Calculated properties

Q: What does LC-ωPBE-D3(BJ)/SMD//B3LYP-D4 give for the oxidation of the germanium model compound GeH(OH)$_2$–GeH$_3$ at its Ge–Ge bond by the ClO⁻ anion in water (3 further explicit waters, etchant at 1 mol/L, multistep oxidation) (remark: this method missed its lab check; no saddle was found, so a constrained structure stands in for it; in ωB97M-V/SMD it lies below a neighboring minimum, so is no barrier from that side)?
A: The free energy of the Ge–O bond-forming transition state TS1 relative to the isolated reactants at 25 °C is 38.0 kJ mol⁻¹.

Task: estimate the optB86b-vdW on r2SCAN geometries result for Nb on Al's site in Ni2Al3 [P-3m1] (the lowest of the inequivalent sites) (remark: not checked against measurements).
Answer: dissolution energy of Nb with elemental bulk Nb and Al as reference states 1.71 eV

Task: estimate the r2SCAN+rVV10 result for N$_2$O on the (101) surface of α-cristobalite SiO$_2$ carrying 4.9 F atoms per nm² (coverage 0.61 per nm², intact).
Answer: substrate deformation energy E$_{def}$,sub 0.01 eV, deformation energy of the adsorbate 0.00 eV, interaction energy of the deformed adsorbate and surface -0.25 eV, adsorption energy contribution from nonlocal vdW correlation -0.13 eV, zero-point energy change upon adsorption (ΔZPE) 0.02 eV and highest harmonic ν̃ of the adsorbate 2343 1/cm

Task: estimate the r2SCAN + harmonic transition-state theory result for near-interface N vacancy in Al$_2$O$_3$/Al$_{0.25}$Ga$_{0.75}$N(0001) (0.9 Å into the Al0.25Ga0.75N from interface 2, the N face, (000-1), of Al0.25Ga0.75N against Al2O3, total charge +2, reaction: H in the N vacancy → the vacancy + H on a nearby anion) (remark: one path at one site in one model; the products have a lower arrangement; only H's modes are counted; no tunnelling; not checked against measurements).
Answer: k$_H$/k$_D$ for the reverse reaction at 125 °C 4.2 and k$_H$/k$_D$ for the reverse reaction at 400 °C 2.5

Q: What does PW6B95-D3(BJ) on a saddle from the learned potential OrbMol-v2 give for the gas-phase ligand exchange Ru(CH3)2Cl2 + Al(CH3)3 → Ru(CH3)3Cl + Al(CH3)2Cl (remark: not checked against measurements; DFT didn't confirm this saddle)?
A: The singlet TS electronic energy with respect to the isolated reactants is -53.6 kJ mol⁻¹.

Q: What does r2SCAN give for F trapped at a vacancy in Au [Fm-3m] (F next to 12 Au) (remark: it has a very soft mode at the vacancy, so its vibrations are rough)?
A: The F LVM energy (lowest of 3 modes, fixed host) is 7 meV, the F vibrational energy ħω (middle of three modes, frozen host lattice) is 7 meV and the highest vibrational mode energy ħω of F (host atoms fixed) is 7 meV.

Q: What does r2SCAN+rVV10 give for the band of the Al-N stretch of NH2 bonded to Al (mixed with the motion of the slab's own bonds; rock of NH2 bonded to Al; 4 modes per cell) at the reacting site before the step N-H* + Hf(NMe2)4 → N-Hf(NMe2)3* + HNMe2 on AlN(10-10) slab with a single H adsorbed on every top-layer N and a single NH$_2$ on every top-layer Al (0.9 nm² cell)?
A: The ν̃_harm of the band's lowest-wavenumber component is 710 1/cm, the harmonic wave number of the uppermost mode in the band is 754 1/cm, the harmonic wavenumber for polarization perpendicular to the surface is 753 1/cm and the harmonic wavenumber for an electric field parallel to the surface is 723 1/cm.

Q: What does r2SCAN+rVV10 give for a lone tantalum adatom on otherwise adsorbate-free β-Si$_3$N$_4$(0001) (remark: this method missed its lab check on barriers; the surface is metastable, as it has a lower form)?
A: The adatom migration barrier for hopping in the most favorable direction is 3.182 eV.

Q: What does DD-r2SCAN give for As on Si's site next to a vacancy of Si in 4H-SiC [P63mc] (on the hexagonal site of Si and the quasi-cubic site of Si, net spin 3 μB at charge 0 and 2 μB at charge -1, in a metastable form at charge -1) (remark: the same atoms are lower as another defect; the spin is unsure)?
A: The transition level ε(0/1-) measured from the VBM is 2.08 eV and the transition level ε(0/1-) measured down from the CBM is 1.42 eV.

Q: What does r2SCAN give for a regular O atom near the interface of amorphous SiO2 on rutile SnO2(101) (0.8 Å into the amorphous SiO2 from interface 1, total charge +1, reaction: O-H → H on another O, sought towards the channel's middle) (remark: one path at one site in one model; a route with other bond changes is lower; only H's modes are counted; not checked against measurements)?
A: The zero-point energy correction to the forward activation energy, with hydrogen is -0.124 eV, the zero-point energy contribution to the forward reaction barrier for deuterium is -0.088 eV, the change in reverse barrier height due to zero-point energy, H case is -0.133 eV, the zero-point correction to the reverse barrier with deuterium is -0.094 eV, the ZPE correction to the reaction energy (H) is 0.009 eV and the reaction ZPE change, products minus reactants, with D is 0.007 eV.

Task: estimate the r2SCAN result for a Zn atom (bonded to 5 O; 3.48 Å from the defect) at interstitial H (charge +1; as a hydroxyl; nearest metals Ga at 2.5 Å, Zn at 2.6 Å, In at 3.0 Å, Zn at 3.0 Å and Zn at 3.1 Å) in amorphous mixed oxide of indium, gallium and zinc in the atomic proportions 1:3:6 (remark: such values missed their lab check; a learned potential made the glass).
Answer: zinc-67 quadrupolar coupling C_Q 18.6 MHz and EFG tensor asymmetry 0.40

Task: estimate the LAK on r2SCAN geometries result for an O atom (bonded to 2 In and 2 Ga at 1.93 to 2.22 Å) in a-InGaO (In:Ga = 1:1) (defect-free, quenched sample 6) (remark: such values missed their lab check; a learned potential made the glass; the sign means little, as η is near 1).
Answer: ¹⁷O quadrupolar coupling constant C_Q -1.76 MHz

Q: What does r2SCAN give for one bromine atom introduced into the amorphous Ta$_{36}$Si$_{14}$N$_{50}$ structure (in one cell, at the most stable site, with nearby atoms Ta 2.74, N 2.83, Si 2.86, Ta 2.88, N 2.94, Ta 2.95, N 3.00, Ta 3.06, Ta 3.14, Ta 3.46 Å away) (remark: a most stable site has a host atom moved to another place, and a lower one may have been missed; a learned potential made the glass)?
A: The vibrational frequency ν$_{min}$ of Br (lowest of 3 modes, fixed host) is 119 1/cm, the rigid-host ν$_{vib}$(Br) for the middle of the three modes is 137 1/cm and the ω$_{max}$ of the three Br vibrational modes in the frozen-host approximation is 171 1/cm.

Task: estimate the ωB97M-V//ωB97X-D3(BJ) result for the gas-phase reaction SiBr$_4$ + CH$_3$CH(CH$_3$)OH → SiBr$_3$OCH(CH$_3$)$_2$ + HBr.
Answer: Δ$_r$H(298 K) -41.3 kJ mol⁻¹, Gibbs free energy change for the reaction at 100 °C and 1 bar -33.2 kJ mol⁻¹, Gibbs free energy change for the reaction at 200 °C and 1 bar -30.3 kJ mol⁻¹, Gibbs free energy change for the reaction at 300 °C and 1 bar -27.5 kJ mol⁻¹ and Gibbs free energy change for the reaction at 400 °C and 1 bar -24.6 kJ mol⁻¹

Q: What does optB88-vdW//rev-vdW-DF2 give for CH$_3$CH$_2$I* → CH$_3$CHI* + H* on Ru(0001) precovered with 0.6 cymene nm⁻² (1.59 nm² cell, cymene: p-cymene) (remark: the same calculation in rev-vdW-DF2 missed its lab check on clean surfaces' barriers; only an estimate, as no saddle converged; further bonds break past the saddle; the top lies below the separated reactants or products)?
A: The barrier height from the adsorbed reactant to the transition state is 0.51 eV and the transition-state energy relative to the separately adsorbed products is -1.06 eV.

Task: estimate the r2SCAN with HSE06 band edges result for an interstitial ruthenium atom in cubic Sc$_2$O$_3$ (remark: a lower state may be missing; less sure for a partly filled d or f shell; an unsure finite-size correction; the host's gap may be too narrow).
Answer: transition level ε(3+/2+) measured from the VBM 1.46 eV and transition level ε(3+/2+) measured down from the CBM 4.23 eV

Q: What does B3LYP-D4/C-PCM with no outer waters give for the [Ag(C$_2$H$_7$NO)(OH)] species in an aqueous medium (linear, singlet, ligand bound by 1 amine N, protonated at alcohol O; ligand, in any protonation state: ethanolamine)?
A: The O–H bond length for the most positively charged H is 0.970 angstrom, the zero-point energy is 294.1 kJ mol⁻¹ and the coordination number of silver is 2.

Task: estimate the harmonic transition-state theory on r2SCAN+rVV10//rev-vdW-DF2 result for the reaction Al(CH3)2Cl* → Al(CH3)Cl* + CH3* on Al/Ir-terminated IrAl(110) precovered with 2.9 PF3 per nm² (1.02 nm² cell) (remark: the same calculation in rev-vdW-DF2 missed its lab check on clean surfaces' barriers; a bond is so stretched that an adsorbate may be little more than its pieces; it may split as it lands; the saddle has no imaginary mode on a rigid slab; may be too fast, as any rise to the separated fragments isn't counted).
Answer: log10 k$_f$(200 °C) in s⁻¹ 11.8, log10 k$_f$(300 °C) in s⁻¹ 12.0 and log10 k$_f$(400 °C) in s⁻¹ 12.1

Q: What does r2SCAN give for a Zn atom (bonded to 5 O; 3.33 Å from the defect) at an O vacancy (charge 0; the missing O was bonded to 1 In, 1 Ga and 2 Zn; nearest metals Zn at 1.6 Å, Zn at 1.6 Å, In at 2.0 Å, Ga at 2.3 Å and Zn at 3.3 Å) in amorphous In-Ga-Zn oxide (In:Ga:Zn = 2:1:3) (remark: not checked against measurements; a learned potential made the glass; with the core hole its sign may differ)?
A: The initial-state Zn 1s binding energy relative to the average for zinc in the defect-free film is 0.00 eV and the initial-state Zn 1s core-level shift (CLS) from the same atom's binding energy in the pristine structure is 0.11 eV.

Q: What does DD-PBE0 on HSE06 geometries give for vanadium (V, which isn't a vacancy) on In's site in bixbyite In2O3 [Ia-3] (charge +1, spin 1/2, on the In site with 6 O at a mean 2.19 Å, about C2 symmetry, nucleus: In with 6 O at 2.15 to 2.35 Å, 3.37 Å from the atom with the most spin, mean of 2 alike) (remark: the isotropic part lacks core polarization)?
A: The ¹¹⁵In isotropic hyperfine constant is 41.0 MHz and the ¹¹⁵In dipolar hyperfine coupling T (A∥ = A$_{iso}$ + 2T) is 0.81 MHz.

Task: estimate the LAK + Landauer transport result for Ta substituting for Sc at the Σ5 (310)[001] symmetric tilt grain boundary in L12 Al3Sc (1.89 solute atoms per nm²) (remark: the same calculation in r2SCAN missed its lab check on pure metals' clean boundaries; may not be converged).
Answer: impurity-induced excess boundary resistance (resistance × area) 0.060 fΩ m², ASR (area-specific resistance) 1.87 fΩ m², average electron reflection coefficient 51.9 % and Landauer conductance per unit area 0.2774 ×10¹⁵ S/m²

Q: What does HSE06 on r2SCAN geometries give for a Ga atom (neighbours O at 1.83, 1.85 and 1.87 Å; nearest metal In at 3.09 Å; 1.83 Å from the defect) with the most spin in its sphere at an O vacancy (charge +1; the missing O was bonded to 2 In and 1 Ga; nearest metals Ga at 1.8 Å, In at 2.1 Å, In at 2.3 Å, In at 3.2 Å and Ga at 3.3 Å) in a-InGaO (In:Ga = 2:1) (remark: a learned potential made the glass; the structure isn't a minimum in HSE06; it may ionize in a larger cell; this form is never the stable one in HSE06)?
A: The s contribution to the local spin moment in the PAW sphere is 0.079 electrons, the p-projected spin density integrated over the atomic PAW sphere is 0.064 electrons and the d-projected spin population within the atomic PAW sphere is 0.012 electrons.

Q: What does HSE06 give for C at an interstitial site near the interface between (1-100)-oriented 4H-SiC and its SiO$_2$ overlayer (0.6 Å into the amorphous SiO2 from interface 2, bonded to 1 C + 1 O at charge +2, bonded to 1 C + 2 Si at charge -2) (remark: one site in one model)?
A: The net spin moment, q = +1 is 1 μB, the closest-neighbor bond length of the C atom, to O, charge state +1 is 1.233 angstrom, the IAO charge on the carbon atom (q = +1) is 0.36 e and the Hirshfeld spin population of the most spin-polarized atom, C, charge state +1 is 0.54 μB.

Q: What does optB88-vdW//rev-vdW-DF2 give for the reaction NiCp2(g) + 1/3 (CH3)2NNH2(g) → Ni(s) + 2 CpH(g) + 2/3 HCN(g) (remark: this method missed its lab check, putting depositions too far uphill)?
A: The electronic reaction energy ΔE$_r$ is 0.02 eV, the ΔG at 200 °C with each gas at 1 bar is -1.10 eV, the ΔG at 300 °C with each gas at 1 bar is -1.30 eV and the ΔG at 400 °C with each gas at 1 bar is -1.50 eV.

Q: What does r2SCAN+rVV10 give for the reaction 1/2 I2(g) → I(surface) on I adsorbed on clean Si(111)-2×2 (adatom and rest-atom structure), 1.3 atoms/nm² (1.53 nm² cell) (remark: this method missed its lab check on metals; a rebuilt layer, which a real surface needn't reach)?
A: The average reaction energy from zero to this coverage is -2.14 eV.

Task: estimate the HSE06 on r2SCAN geometries result for an O atom (bonded to 3 In; to 4 In without the defect; 3.02 Å from the defect) at an O vacancy holding one H (charge -1; as H on metal; the missing O was bonded to 3 In; nearest metals In at 1.9 Å, In at 2.0 Å, In at 3.4 Å, In at 3.5 Å and Zn at 3.5 Å) in a-InZnO (In:Zn = 5:1) (remark: such values missed their lab check; a learned potential made the glass; it may ionize in a larger cell; metals trap two of the electrons, and in HSE06 such forms are almost never as stable as charge +1).
Answer: ¹⁷O quadrupolar coupling constant C_Q 5.35 MHz

Task: estimate the r2SCAN+rVV10 result for polar orthorhombic (Pca21) HfO2 with Al on 3.12% of the cation sites, Y on 3.12% of the cation sites and compensating vacancies on 1.56% of the O sites (stress-free, one quasi-random Hf30AlYO63 cell, uniform polarization reversal with the polar and spacer layers swapping roles).
Answer: anion switching displacement relative to the cations (mean) 0.520 angstrom and path-averaged dynamical charge of the anion -1.93 e

Task: estimate the ωB97M-V/SMD//B3LYP-D4 result for the Si–Si bond-breaking reaction between OH⁻ and SiF$_3$-Si(SiH$_3$)(GeH$_3$)$_2$, a cluster model for SiGe, in water (3 further explicit waters, etchant at 1 mol/L, associative path) (remark: this method missed its lab check; no saddle was found, so a constrained structure stands in for it).
Answer: TS1 electronic energy relative to infinitely separated reactants (Si-O bond forming, H transferring) -28.4 kJ mol⁻¹

Task: estimate the r2SCAN result for a defect pair of substitutional yttrium on the calcium site and an interstitial hydrogen atom in cubic CaF$_2$ (in its lowest form at each charge) (remark: not checked against measurements).
Answer: relaxation volume in charge state 0 3.0 Å³, (dE_f/dε_∥)_min over orientations, (001) biaxial strain, tension positive, q = 0 -39 meV/%, maximum dE_f/dε over defect orientations for biaxial tensile strain in the (001) plane, charge state 0 -16 meV/%, rate of change of the formation energy with uniaxial-stress tensile strain along [110], q = 0, lowest value over orientations -10 meV/% and maximum ∂E$_{form}$/∂ε over orientations, uniaxial tension along [110] with lateral relaxation, charge state 0 -4 meV/%

Q: What does HSE06 give for Lu$_2$Ni$_2$In [Cmmm] (with the a axis shorter than b) (remark: not checked against measurements)?
A: The ballistic conductance per unit area across the (111) plane is 0.677 ×10¹⁵ S/m² and the orientation-averaged ballistic conductance per unit area is 0.569 ×10¹⁵ S/m².

Q: What does r2SCAN+rVV10 give for one Br atom on free-standing graphene with a V$_6$ pore formed by removing one hexagonal ring (remark: barely checked against measurements; a lower site may be missing)?
A: The BE at the most stable site (vs. gas-phase atom, positive if bound) is 4.05 eV, the deepest-site energy with respect to half a Br$_2$ molecule is -2.89 eV and the deepest-site energy with respect to the adsorbed atom on the undefected layer is -3.30 eV.

Task: estimate the HSE06 result for a defect pair of substitutional iron on the gallium site and substitutional sulfur on the oxygen site in beta-Ga$_2$O$_3$ (charge 0, spin 5/2, on the O site with 3 Ga at a mean 1.91 Å and the Ga site with 6 O at a mean 2.00 Å, about C1 symmetry, nucleus: O with 3 Ga at 1.86 to 2.10 Å and 1 Fe at 2.15 Å, 2.15 Å from the atom with the most spin).
Answer: p-projected spin magnetization within the atom's PAW sphere 0.056 electrons